DFT results

SrMg₂PAs in No. 156 by vdW-DF3-opt1 → bulk modulus 55 GPa